Compound, Symmetry, System, Method, Remark, Result
MoCoGe₄, "Pmc2₁, No. 26", "neutral point defect V_Mo, 24-atom cell", r²SCAN, -, mean outward relaxation of the nearest neighbours around the defect -0.098 angstrom; largest displacement magnitude among host-lattice atoms 0.536 angstrom
TaPt₂(001) slab, "Pnma, No. 62", 12.8 Å film, HSE06, doubtful: it includes the strain energy of another functional's geometry, γ_surf 2.19 J/m^2
Fe₅Pt(112̄0) slab, "R3̄m, No. 166", 3.9 Å film, PBEsol, not the ground state, WF 4.63 eV
RbK₂Bi(112̄0) slab, "P6̄m2, No. 187", 9.3 Å film, HISS+SOC, doubtful: the gap is so narrow that the bands may be crossed or inverted, "calculated direct gap E_g,dir 0.116 eV"
In₂Se₃S₂, "Cm, No. 8", -, r2SCAN+D3(BJ), -, formation energy per atom -0.39 eV per atom
ZrSn₄S₄Se₆, "P3m1, No. 156", -, r2SCAN+D3(BJ), -, calculated width of the largest electronic gap close to E_F 0.783 eV; calculated HOMO-LUMO energy gap ΔE_HL 0.783 eV
WMoPt4, P4/mmm, "(110) surface, 7.8 Å film", PBEsol, -, γ_surf 2.83 J/m^2
TaNb₂WCo₁₂, "P3m1, No. 156", "substitutional vanadium impurity at the Nb site (site 1 of 2), 1 in 6", r²SCAN, -, N(E) within ~0.4 eV of E_F 0.840 states/eV per atom